[r2SCAN] SnScO2F (P4mm): hole effective mass in the ab plane = 1.2 m_e, hole mass parallel to the c-axis = 2.9 m_e
[r2SCAN] Ga2IrRhLa (P4/nmm): unscreened plasma energy of the conduction electrons = 3.75 eV, lowest principal unscreened plasma frequency = 2.76 eV, ħω of the lowest plasmon = 13.54 eV, percentage of solar radiation absorbed by an opaque slab = 42 %, fraction of daylight transmitted by a 10-nm-thick film = 21 %, hyperbolic window width = 0.00 eV